Relaxed structures from a DFT study of P on As's site at the Ga core of the 30° Shockley partial in GaAs (F-43m)

They can include metastable forms and reference structures, such as a clean host or a free molecule. Learned potentials proposed many of the starting structures, and made any amorphous part.

The defect in the perfect supercell (As287Ga288P), relaxed in r2SCAN:
576
Lattice="20.8284 -19.6372 0 20.8284 19.6372 0 0 0 16.0337" pbc="T T T"
As 20.827 -17.183 0
Ga 23.142 -16.364 -0.001
As 16.2 -13.911 0
As 23.143 -13.91 0
Ga 18.514 -13.092 0
Ga 25.457 -13.091 0
As 11.572 -10.637 0
As 18.514 -10.637 0
As 25.458 -10.636 0
Ga 13.886 -9.819 0
Ga 20.829 -9.818 0
Ga 27.773 -9.817 -0.001
As 13.886 -7.364 0
As 20.829 -7.364 0
As 27.773 -7.363 -0.001
Ga 9.257 -6.546 0
Ga 16.2 -6.545 0
Ga 23.143 -6.545 0
As 9.257 -4.091 0
As 16.2 -4.091 0
As 23.145 -4.091 0
Ga 4.627 -3.273 0
Ga 11.571 -3.272 0
Ga 18.515 -3.272 0
Ga 25.46 -3.273 0
As 4.628 -0.818 0
As 11.571 -0.818 0
As 18.514 -0.817 0
As 25.458 -0.818 0
As 39.34 -0.819 0
Ga -0.002 -0.001 -0.001
Ga 6.942 0.001 0
Ga 13.886 0.001 0
Ga 20.829 0.001 0
Ga 27.773 -0.001 -0.002
As 6.943 2.455 0
As 13.885 2.456 0
As 20.828 2.455 0
As 27.772 2.454 0
As 34.714 2.454 -0.001
Ga 9.257 3.275 0
Ga 16.199 3.275 0
Ga 23.143 3.273 0
Ga 30.087 3.271 0
Ga 37.028 3.272 0
As 9.257 5.73 0
As 16.199 5.73 0
As 23.143 5.728 0
As 30.086 5.726 0
Ga 11.571 6.549 -0.001
Ga 18.514 6.547 0
Ga 25.457 6.545 0
Ga 32.4 6.545 0
As 11.571 9.005 0
As 18.513 9.002 0
As 25.457 9 0
Ga 20.828 9.819 0
Ga 27.771 9.818 0
As 20.827 12.273 0
As 27.771 12.272 0
Ga 16.197 13.094 0.001
Ga 23.142 13.091 0
As 23.14 15.546 -0.001
Ga 19.671 -16.364 2.004
As 19.672 -13.91 2.004
As 26.614 -13.909 2.004
Ga 15.043 -13.092 2.004
Ga 21.986 -13.091 2.004
As 15.043 -10.637 2.004
As 21.986 -10.636 2.004
As 28.929 -10.636 2.004
Ga 10.414 -9.819 2.004
Ga 17.357 -9.819 2.004
Ga 24.301 -9.818 2.004
As 10.414 -7.364 2.004
As 17.357 -7.364 2.004
As 24.302 -7.363 2.004
As 31.244 -7.362 2.003
Ga 12.728 -6.546 2.004
Ga 19.672 -6.545 2.004
Ga 26.616 -6.545 2.003
Ga 33.559 -6.543 2.003
As 5.784 -4.092 2.004
As 12.728 -4.091 2.004
As 19.672 -4.09 2.004
As 26.624 -4.09 2
As 33.556 -4.09 1.987
Ga 8.099 -3.273 2.004
Ga 15.043 -3.272 2.004
Ga 21.987 -3.272 2.004
Ga 28.942 -3.273 1.997
Ga 35.87 -3.275 2.003
As 1.155 -0.819 2.004
As 8.099 -0.818 2.004
As 15.043 -0.817 2.004
As 21.986 -0.818 2.004
As 28.931 -0.82 2.002
As 35.87 -0.819 2.003
Ga 3.47 0 2.004
Ga 10.414 0.001 2.004
Ga 17.357 0.001 2.004
Ga 24.301 0 2.004
Ga 31.248 -0.012 1.998
Ga 38.184 0 2.004
As 31.246 2.445 2
As 3.471 2.454 2.004
As 10.414 2.456 2.004
As 17.357 2.456 2.004
As 24.3 2.455 2.004
As 38.185 2.454 2.004
Ga 5.785 3.273 2.004
Ga 12.728 3.275 2.004
Ga 19.671 3.274 2.004
Ga 26.615 3.272 2.004
Ga 33.557 3.271 2.004
As 12.728 5.73 2.003
As 19.671 5.728 2.004
As 26.614 5.727 2.004
As 33.557 5.726 2.004
Ga 8.1 6.547 2.004
Ga 21.985 6.546 2.004
Ga 28.929 6.544 2.004
Ga 15.041 6.553 2.002
As 15.039 9.009 1.999
As 21.985 9.001 2.004
As 28.929 8.999 2.004
Ga 10.414 9.821 2.004
Ga 17.355 9.82 2.003
Ga 24.299 9.818 2.004
As 17.355 12.274 2.003
As 24.299 12.273 2.004
Ga 19.669 13.092 2.003
Ga 26.613 13.091 2.004
As 19.662 15.547 1.999
Ga 21.979 16.364 2.002
As 20.828 -17.183 4.008
Ga 23.142 -16.364 4.008
As 16.2 -13.91 4.008
As 23.143 -13.909 4.008
Ga 18.514 -13.091 4.008
Ga 25.457 -13.091 4.008
As 11.572 -10.638 4.008
As 18.515 -10.636 4.008
As 25.457 -10.636 4.008
Ga 13.886 -9.819 4.008
Ga 20.829 -9.818 4.008
Ga 27.771 -9.818 4.008
As 13.886 -7.364 4.008
As 20.83 -7.363 4.008
As 27.772 -7.364 4.008
Ga 9.257 -6.546 4.008
Ga 16.2 -6.545 4.008
Ga 23.144 -6.545 4.008
Ga 30.087 -6.546 4.008
As 9.256 -4.091 4.009
As 16.201 -4.09 4.009
As 23.148 -4.091 4.007
As 30.088 -4.092 4.007
As 37.027 -4.091 4.008
Ga 4.625 -3.273 4.007
Ga 11.571 -3.272 4.008
Ga 18.515 -3.272 4.009
Ga 25.463 -3.273 4.006
Ga 32.401 -3.273 4
As 4.627 -0.818 4.008
As 11.571 -0.817 4.008
As 18.514 -0.817 4.009
As 25.459 -0.819 4.008
As 32.402 -0.82 4.007
As 39.342 -0.818 4.008
Ga -0.001 0 4.008
Ga 6.942 0 4.008
Ga 13.885 0.001 4.008
Ga 20.829 0.001 4.008
Ga 27.774 -0.002 4.007
Ga 34.715 0 4.007
As 6.942 2.455 4.008
As 13.885 2.456 4.008
As 20.829 2.455 4.009
As 27.773 2.453 4.008
As 34.715 2.454 4.008
Ga 9.256 3.274 4.008
Ga 16.199 3.276 4.007
Ga 23.143 3.273 4.009
Ga 30.088 3.267 4.006
Ga 37.028 3.273 4.008
As 9.257 5.728 4.008
As 16.198 5.732 4.006
As 23.143 5.728 4.009
As 30.087 5.723 4.007
Ga 11.571 6.547 4.008
Ga 18.513 6.547 4.008
Ga 25.457 6.545 4.008
Ga 32.4 6.545 4.008
As 11.571 9.002 4.008
As 18.513 9.002 4.008
As 25.457 9 4.009
Ga 13.885 9.821 4.008
Ga 20.827 9.819 4.008
Ga 27.771 9.817 4.009
As 13.885 12.275 4.008
As 20.827 12.274 4.008
As 27.771 12.272 4.009
Ga 16.199 13.092 4.008
Ga 23.141 13.092 4.008
As 23.138 15.546 4.006
Ga 18.512 16.364 4.008
Ga 19.671 -16.364 6.013
As 19.672 -13.91 6.013
As 26.614 -13.909 6.013
Ga 15.043 -13.091 6.013
Ga 21.986 -13.091 6.013
As 15.043 -10.637 6.013
As 21.986 -10.636 6.013
As 28.928 -10.636 6.013
Ga 10.414 -9.819 6.013
Ga 17.358 -9.818 6.013
Ga 24.3 -9.818 6.013
As 10.414 -7.365 6.013
As 17.358 -7.364 6.013
As 24.301 -7.363 6.013
As 31.243 -7.363 6.013
Ga 12.728 -6.546 6.013
Ga 19.672 -6.545 6.013
Ga 26.616 -6.545 6.013
Ga 33.557 -6.544 6.013
As 5.783 -4.091 6.013
As 12.728 -4.091 6.013
As 19.675 -4.09 6.013
As 26.617 -4.091 6.013
As 33.556 -4.09 6.012
Ga 8.098 -3.273 6.013
Ga 15.043 -3.272 6.013
Ga 21.99 -3.272 6.013
Ga 28.931 -3.273 6.013
Ga 35.87 -3.273 6.013
As 1.156 -0.818 6.013
As 8.099 -0.818 6.013
As 15.043 -0.817 6.013
As 21.987 -0.818 6.013
As 28.93 -0.819 6.013
As 35.871 -0.818 6.013
Ga 3.47 0 6.013
Ga 10.413 0.001 6.013
Ga 17.357 0.002 6.013
Ga 24.302 -0.001 6.013
Ga 31.244 -0.002 6.013
Ga 38.185 0 6.013
As 3.471 2.455 6.013
As 10.414 2.455 6.013
As 17.356 2.458 6.013
As 24.301 2.454 6.013
As 31.244 2.452 6.013
As 38.185 2.455 6.013
Ga 5.785 3.273 6.013
Ga 12.728 3.274 6.013
Ga 19.671 3.274 6.013
Ga 26.616 3.271 6.013
Ga 33.558 3.272 6.013
As 12.728 5.729 6.013
As 19.67 5.729 6.013
As 26.615 5.726 6.013
As 33.557 5.727 6.013
Ga 8.1 6.546 6.013
Ga 15.042 6.548 6.013
Ga 21.985 6.546 6.012
Ga 28.93 6.541 6.013
As 15.042 9.002 6.013
As 21.984 9.001 6.012
As 28.929 8.997 6.013
Ga 10.414 9.819 6.013
Ga 17.356 9.819 6.013
Ga 24.299 9.819 6.012
As 17.356 12.274 6.012
As 24.298 12.273 6.012
Ga 19.67 13.092 6.012
Ga 26.613 13.091 6.013
As 19.669 15.546 6.013
Ga 21.984 16.364 6.012
As 20.828 -17.183 8.017
Ga 23.142 -16.364 8.017
As 16.2 -13.91 8.017
As 23.143 -13.909 8.017
Ga 18.515 -13.091 8.017
Ga 25.457 -13.091 8.017
As 11.572 -10.638 8.017
As 18.515 -10.636 8.017
As 25.457 -10.636 8.017
Ga 13.886 -9.819 8.017
Ga 20.829 -9.818 8.017
Ga 27.771 -9.818 8.017
As 13.886 -7.364 8.017
As 20.83 -7.363 8.017
As 27.772 -7.364 8.017
Ga 9.257 -6.546 8.017
Ga 16.2 -6.545 8.017
Ga 23.144 -6.545 8.017
Ga 30.087 -6.546 8.018
As 9.256 -4.091 8.017
As 16.201 -4.09 8.017
As 23.148 -4.091 8.018
As 30.088 -4.092 8.018
As 37.027 -4.091 8.017
Ga 4.625 -3.273 8.018
Ga 11.571 -3.272 8.017
Ga 18.515 -3.272 8.016
Ga 25.464 -3.273 8.02
Ga 32.401 -3.273 8.025
As 4.627 -0.818 8.017
As 11.571 -0.817 8.017
As 18.514 -0.817 8.017
As 25.459 -0.819 8.018
As 32.402 -0.82 8.018
As 39.342 -0.818 8.017
Ga -0.001 0 8.017
Ga 6.942 0 8.017
Ga 13.885 0.001 8.017
Ga 20.829 0.001 8.017
Ga 27.774 -0.002 8.018
Ga 34.716 0 8.018
As 6.942 2.455 8.017
As 13.885 2.456 8.017
As 20.829 2.455 8.017
As 27.773 2.453 8.018
As 34.715 2.454 8.017
Ga 9.256 3.274 8.017
Ga 16.199 3.276 8.018
Ga 23.143 3.273 8.016
Ga 30.088 3.267 8.02
Ga 37.028 3.273 8.017
As 9.257 5.728 8.017
As 16.198 5.732 8.018
As 23.143 5.728 8.016
As 30.087 5.723 8.018
Ga 11.571 6.547 8.017
Ga 18.513 6.547 8.017
Ga 25.457 6.545 8.017
Ga 32.4 6.545 8.017
As 11.571 9.002 8.017
As 18.513 9.001 8.017
As 25.457 9 8.016
Ga 13.885 9.821 8.017
Ga 20.827 9.819 8.017
Ga 27.771 9.817 8.016
As 13.885 12.275 8.017
As 20.827 12.274 8.017
As 27.771 12.272 8.016
Ga 16.199 13.092 8.017
Ga 23.141 13.092 8.017
As 23.138 15.546 8.018
Ga 18.512 16.364 8.017
Ga 19.671 -16.364 10.021
As 19.672 -13.91 10.021
As 26.614 -13.909 10.021
Ga 15.043 -13.092 10.021
Ga 21.986 -13.091 10.021
As 15.043 -10.637 10.021
As 21.986 -10.636 10.021
As 28.929 -10.636 10.021
Ga 10.414 -9.819 10.021
Ga 17.357 -9.819 10.021
Ga 24.301 -9.818 10.021
As 10.414 -7.364 10.021
As 17.357 -7.364 10.021
As 24.302 -7.363 10.021
As 31.244 -7.362 10.022
Ga 12.728 -6.546 10.021
Ga 19.672 -6.545 10.021
Ga 26.616 -6.545 10.022
Ga 33.559 -6.543 10.022
As 5.784 -4.092 10.021
As 12.728 -4.091 10.021
As 19.672 -4.09 10.021
As 26.624 -4.09 10.025
As 33.556 -4.09 10.037
Ga 8.099 -3.273 10.021
Ga 15.043 -3.272 10.021
Ga 21.987 -3.272 10.021
Ga 28.942 -3.273 10.028
Ga 35.87 -3.275 10.022
As 1.155 -0.819 10.021
As 8.099 -0.818 10.021
As 15.043 -0.817 10.021
As 21.986 -0.818 10.021
As 28.931 -0.82 10.023
As 35.87 -0.819 10.022
Ga 3.47 0 10.021
Ga 10.414 0.001 10.021
Ga 17.357 0.001 10.021
Ga 24.301 0 10.021
Ga 31.248 -0.012 10.027
Ga 38.183 0 10.021
As 31.246 2.445 10.025
As 3.471 2.454 10.021
As 10.414 2.456 10.021
As 17.357 2.456 10.021
As 24.3 2.455 10.021
As 38.185 2.454 10.021
Ga 5.785 3.273 10.021
Ga 12.728 3.275 10.021
Ga 19.671 3.274 10.021
Ga 26.615 3.272 10.021
Ga 33.557 3.271 10.021
As 12.728 5.73 10.021
As 19.671 5.728 10.021
As 26.614 5.727 10.021
As 33.557 5.726 10.021
Ga 8.1 6.547 10.021
Ga 21.985 6.546 10.021
Ga 28.929 6.544 10.021
Ga 15.041 6.553 10.023
As 15.039 9.009 10.026
As 21.985 9.001 10.021
As 28.929 8.999 10.021
Ga 10.414 9.821 10.021
Ga 17.355 9.82 10.022
Ga 24.299 9.818 10.021
As 17.355 12.274 10.021
As 24.299 12.273 10.021
Ga 19.669 13.092 10.021
Ga 26.613 13.091 10.021
As 19.662 15.547 10.026
Ga 21.979 16.364 10.023
As 20.827 -17.183 12.025
Ga 23.142 -16.364 12.025
As 16.2 -13.911 12.025
As 23.143 -13.91 12.025
Ga 18.514 -13.092 12.025
Ga 25.457 -13.091 12.025
As 11.571 -10.637 12.025
As 18.514 -10.637 12.025
As 25.458 -10.636 12.026
Ga 13.886 -9.819 12.025
Ga 20.829 -9.818 12.025
Ga 27.773 -9.817 12.026
As 13.886 -7.364 12.025
As 20.829 -7.364 12.025
As 27.773 -7.363 12.026
Ga 9.257 -6.546 12.025
Ga 16.2 -6.545 12.025
Ga 23.143 -6.545 12.025
Ga 30.087 -6.544 12.028
As 9.256 -4.091 12.025
As 16.2 -4.09 12.025
As 23.145 -4.091 12.025
As 30.104 -4.091 12.035
As 37.011 -4.09 12.035
Ga 4.627 -3.273 12.025
Ga 11.571 -3.272 12.025
Ga 18.515 -3.272 12.025
Ga 25.46 -3.273 12.025
As 4.628 -0.818 12.025
As 11.571 -0.818 12.025
As 18.514 -0.817 12.025
As 25.458 -0.818 12.025
As 32.406 -0.835 12.035
As 39.34 -0.819 12.025
Ga -0.002 -0.001 12.026
Ga 6.942 0.001 12.025
Ga 13.885 0.001 12.025
Ga 20.829 0.001 12.025
Ga 27.773 -0.001 12.027
Ga 34.713 0 12.027
As 6.943 2.456 12.025
As 13.885 2.456 12.025
As 20.828 2.455 12.025
As 27.772 2.454 12.025
As 34.714 2.454 12.026
Ga 9.257 3.275 12.025
Ga 16.199 3.275 12.025
Ga 23.143 3.273 12.025
Ga 30.087 3.271 12.025
Ga 37.028 3.272 12.025
As 9.257 5.73 12.025
As 16.199 5.73 12.025
As 23.143 5.728 12.025
As 30.086 5.726 12.025
Ga 11.571 6.549 12.026
Ga 18.514 6.547 12.025
Ga 25.457 6.545 12.025
Ga 32.4 6.545 12.025
As 11.571 9.005 12.025
As 18.514 9.002 12.025
As 25.457 9 12.025
Ga 13.881 9.832 12.032
Ga 20.828 9.819 12.025
Ga 27.771 9.818 12.025
As 13.88 12.291 12.035
As 20.827 12.273 12.025
As 27.771 12.272 12.025
Ga 16.197 13.094 12.024
Ga 23.142 13.091 12.025
As 23.14 15.546 12.025
Ga 18.501 16.365 12.032
Ga 32.432 -3.295 12.079
Ga 19.667 -16.369 14.029
As 19.669 -13.913 14.029
As 26.616 -13.906 14.029
Ga 15.043 -13.091 14.029
Ga 21.984 -13.093 14.029
As 15.043 -10.637 14.029
As 21.985 -10.638 14.029
As 28.935 -10.629 14.03
Ga 10.414 -9.819 14.029
Ga 17.357 -9.818 14.029
Ga 24.3 -9.819 14.03
Ga 31.25 -9.805 14.029
As 10.414 -7.364 14.029
As 17.357 -7.363 14.029
As 24.3 -7.364 14.03
As 31.254 -7.347 14.03
Ga 12.728 -6.546 14.029
Ga 19.672 -6.545 14.029
Ga 26.615 -6.546 14.029
Ga 33.557 -6.477 14.029
As 5.784 -4.091 14.029
As 12.728 -4.091 14.029
As 19.672 -4.09 14.029
As 26.616 -4.091 14.03
P 33.557 -4.09 14.029
Ga 8.099 -3.273 14.029
Ga 15.043 -3.272 14.029
Ga 21.987 -3.272 14.03
Ga 28.931 -3.275 14.029
Ga 35.808 -3.294 14.029
As 1.156 -0.818 14.029
As 8.1 -0.818 14.029
As 15.043 -0.817 14.029
As 21.986 -0.818 14.029
As 28.931 -0.82 14.03
As 35.86 -0.834 14.03
Ga 3.471 0.001 14.029
Ga 10.414 0.001 14.029
Ga 17.357 0.002 14.029
Ga 24.3 0 14.029
Ga 31.246 -0.001 14.029
Ga 38.177 -0.011 14.029
As 38.18 2.446 14.029
As 3.472 2.456 14.029
As 10.414 2.456 14.029
As 17.357 2.456 14.029
As 24.3 2.455 14.029
As 31.244 2.453 14.029
Ga 5.786 3.275 14.029
Ga 12.728 3.275 14.029
Ga 19.671 3.274 14.029
Ga 26.615 3.272 14.029
Ga 33.557 3.273 14.029
As 12.728 5.73 14.029
As 19.671 5.728 14.029
As 26.614 5.727 14.029
As 33.557 5.727 14.029
Ga 15.042 6.549 14.029
Ga 21.985 6.546 14.029
Ga 28.929 6.544 14.029
Ga 8.103 6.552 14.029
As 15.042 9.005 14.029
As 21.985 9.001 14.029
As 28.929 8.999 14.029
Ga 17.357 9.821 14.029
Ga 24.299 9.818 14.029
As 17.355 12.275 14.029
As 24.299 12.273 14.029
Ga 19.669 13.091 14.029
Ga 26.614 13.091 14.029
As 19.668 15.546 14.029
Ga 21.983 16.364 14.029
Ga 30.086 -6.543 16.031
As 30.103 -4.091 16.024
As 37.011 -4.09 16.024
Ga 32.432 -3.295 15.98
As 32.406 -0.834 16.024
Ga 34.713 0 16.032
Ga 13.881 9.832 16.027
As 13.879 12.291 16.023
Ga 18.501 16.365 16.027
